Simulation summary

free-standing rutile (P42/mnm) TiO2(110) slab with 6 cation layers, 2×1 cell, bare, doped with 2 In for Ti and 1 O vacancy per 38 Å² cell, dopants in the second cation layer by LDA on r2SCAN+rVV10 geometries (remark: not checked against measurements) => solution energy (taking up bixbyite In2O3 and giving off rutile TiO2) 1.126 eV per In, Δ(E_vac,near − E_vac,far) on doping (faces near to and far from the dopants) -0.26 eV
monoclinic HfO2, hafnium-site indium next to hafnium-site niobium (InHf–NbHf), charge +1, spin 1/2, about C1 symmetry by HSE06 => sum of Hf atomic spin populations -0.03 electrons, sum of In atomic spin populations 0.00 electrons, sum of Nb atomic spin populations 0.00 electrons, sum of O atomic spin populations 1.03 electrons
Ge(001)-(2×1) with no spectator adsorbates around the reaction site, reaction Si2H5* → SiH2* + SiH3* (decomposition of an adsorbed fragment; the group's SiH3 moves to a surface Ge atom that is bonded to its site, and its Si atom bonds to a surface Ge atom that is bonded to its site) at neighbouring atoms of two dimers in one row (Ge-Si2H5 and Ge-H), 2.56 nm² cell by rev-vdW-DF2//r2SCAN+rVV10 (remark: not checked against measurements) => reaction energy to the product at the most stable site found 0.04 eV
thermal ALD of NiSi on Ni/Si-terminated NiSi(010) (axes b < a < c) from Ni(EtCp)2, then SiH2Cl2, doses: 10 Pa for 2 s then 100 Pa for 10 s, with 5 s purges by a mean-field microkinetic model on optB88-vdW//rev-vdW-DF2 (worse than guessing on published processes) (remark: this model missed its lab check; growth from the precursor alone may be false; the model has no sink for the precursor's carbon, so any that stays limits growth; some by-products' volatility is assumed; no growth of NiSi; that may be false, as this functional puts deposition too far uphill) => net Ni GPC at 100 °C 0.037 atoms/nm², net Si GPC at 100 °C 0.037 atoms/nm²
CCHCHCHCC* dissociation to CCCHCHCC* and H* on C54-phase TiSi2(131) with mixed Si/Ti termination (indexed with a < b < c) by RPBE//rev-vdW-DF2 (remark: the surface itself rearranges; a much lower path may exist) => E_a from the adsorbed reactant 1.58 eV
cubic Sc2O3 in Ia-3, N on O's site, net spin 1 μB at charge 0 and 0 μB at charge -1 by r²SCAN => total mass-weighted distortion ΔQ (0/-1) 1.58 amu^½ Å, largest atomic displacement between the 0 and -1 charge states 0.11 Å
wurtzite AlN in P63mc, No. 186, aluminum-site chromium (CrAl), charge -2, spin 5/2, about C3v symmetry, nucleus: Al with 4 N at 1.88 to 1.89 Å, 5.1 Å from the atom with the most spin by r2SCAN on HSE06 geometries (remark: the isotropic part lacks core polarization) => isotropic component of the aluminum-27 hyperfine interaction 2.83 MHz, ²⁷Al anisotropic hyperfine constant b (A∥ = a + 2b) 0.28 MHz
reduced-density amorphous InGaZnO4 (ρ = 4.75 g cm⁻³), In atom (bonded to 5 O; to 6 O without the defect; 2.41 Å from the defect) at an O vacancy with one H 4.3 Å away (charge +1; as H on metal; the missing O was bonded to 2 In and 1 Ga; the metals nearest to the vacant site are Ga at 1.9 Å, In at 2.4 Å, In at 2.9 Å, Zn at 3.3 Å and Zn at 4.0 Å) by r²SCAN (remark: such values missed their lab check, which had only other elements; a learned potential made the glass) => ¹¹⁵In quadrupole coupling C_Q (eQV_zz/h) 211 MHz, asymmetry η_Q of the quadrupole coupling tensor 0.29
gaseous InBr3(py), name: tribromo(pyridine)indium by G0W0@ωB97X-D3(BJ)//ωB97X-D3(BJ) (remark: not checked against measurements) => binding energy of the occupied level numbered 20 from the HOMO, degenerate sets counted once 26.6 eV, binding energy of the occupied level numbered 21 from the HOMO, degenerate sets counted once 30.7 eV
non-crystalline In–Ga–Zn oxide with [In]:[Ga]:[Zn] = 1:4:1, Ga atom (bonded to 4 O; 2.97 Å from the defect) at an O vacancy (charge +2; the missing O was bonded to 2 Ga and 1 Zn; nearest metals Zn at 2.0 Å, Ga at 2.4 Å, Ga at 3.0 Å, Zn at 3.5 Å and In at 3.6 Å) by r²SCAN (remark: such values missed their lab check; a learned potential made the glass; the sign means little, as η is near 1) => NQCC C_Q for Ga-71 19.8 MHz, asymmetry η_Q of the quadrupole coupling tensor 0.98
zero-bias junction of FE Hf0.5Zr0.5O2(001) (Pca2_1) with O-terminated RuO2(100) on both sides, 8 cation planes thick, ordered alloy, rutile RuO2 strained to fit the film, abrupt single-domain model, polarization counted from cubic fluorite, with 1/2 O added for each outermost cation at its top interface by RPBE on r2SCAN+rVV10 geometries (remark: not checked against measurements; sensitive to spin) => change in mean electron barrier of both interfaces on polarization reversal (P_up − P_down) 0.63 eV
otherwise uncovered (110) surface of AlSb, reaction H* + H* → H2(g) (recombinative desorption) at two top atoms that face each other across a trough (Al-H and Sb-H), 1.61 nm² cell by r2SCAN+rVV10 => R(H-H) in the transition-state geometry, new bond 1.31 Å, TS bond length of the Al–H bond that is cleaved 1.74 Å, TS bond length of the Sb–H bond that is cleaved 1.89 Å, lower bound on the magnitude of the imaginary frequency at the transition state 1032 1/cm
B3 (zinc blende) GaN with 4.17% of the anion sites substituted by P, stress-free, Ga48P2N46 cell by PBEsol (remark: not checked against measurements) => a lattice parameter 4.537 Å
rock-salt MgO, magnesium-site gallium next to a hydrogen interstitial defect (Ga_Mg–H_i), in its lowest form at each charge by HSE06 (remark: the pair may not be bound; not checked against measurements) => V_rel (q = +2, E_F = VBM) 5.7 Å^3, ΔV_rel (q = +2, E_F = E_C) 26.3 Å^3, slope of defect formation energy vs. (001) biaxial tensile strain, charge state +2, Fermi level at VBM -81 meV/%, strain derivative of the defect formation energy for uniaxial stress along [110] (tensile strain positive), charge state +2, E_F at the VBM, minimum over defect orientations -59 meV/%, strain coefficient of the formation energy (tension positive) for uniaxial loading along [110] with free lateral relaxation, most positive over orientations, charge +2, Fermi level at E_V -18 meV/%
reaction NiCp(NO)* + H* → Ni(NO)* + CpH* on Al-terminated NiAl(100) by r2SCAN+rVV10//rev-vdW-DF2 (remark: this method puts whole depositions too far uphill; an adsorbate's ring lies on the surface, and has nearly left its metal) => energy of reaction with all species adsorbed separately 0.03 eV
a single Al adatom at a B step (with a triangular microfacet), with Ta in every second site of its edge, of Al(111) by transition-state theory on PBEsol with r2SCAN+rVV10's prefactor (remark: the same calculation in r2SCAN+rVV10 missed its lab check on barriers; the added element's arrangement is assumed; the prefactor is assumed, and may be tenfold off; only a scale, as the barrier is under 3 kT) => exchange-mediated step-descent rate per path, 250 °C 2.3e+11 s⁻¹, exchange-mediated step-descent rate per path, 400 °C 4e+11 s⁻¹